{"compound": "CuZrF6 (copper zirconium fluoride)", "space_group": "P-1, no. 2", "method": "PBE0-1/3", "largest atomic spin magnetic moment [μB]": 0.882}
{"compound": "Y3PdNiCuSi3", "space_group": "P-6, no. 174", "system": "+2.4% isotropic strain within the (0001) plane", "method": "DFT-r2SCAN", "out-of-plane strain normal to (0001) [%]": -2.028}
{"compound": "Mn3Co4Ga intermetallic", "space_group": "Cmmm, no. 65", "method": "DFT-PBEsol", "average volume per atom [A^3/atom]": 11}
{"compound": "Ru4CuPt3Al8 intermetallic", "space_group": "I4/mmm, no. 139", "method": "r2SCAN-L", "density of states within about 0.4 eV of the Fermi energy [states/eV per atom]": 0.277}